First-principles data

crystal; case; method; remark; surface energy per unit area (mean of both faces, relative to the crystal and free HF and H2O at 0 K) [J m⁻²]; energy with respect to the bulk monoclinic (P21/c) phase and isolated HF and H2O molecules at 0 K [meV per cation]; total energy of the corresponding bulk phase relative to the bulk m-phase (P21/c) [meV per cation]; ΔE_rxn per surface charge pair for bare slab + HF → modified slab + H2O [eV]; vacuum level offset ΔE_vac (positive polar face minus negative polar face) [eV]
polar o-phase (Pca21) HfO2 (101) film with 12 layers of metal ions and vacuum on both sides; polar axis c, with 1 × (F⁻ added on the positive face and O replaced by F on the negative face) per 36 Å² cell; PBEsol on r2SCAN+rVV10 geometries; not checked against measurements; 1.1; 262.1; 60.0; -4.735; -0.41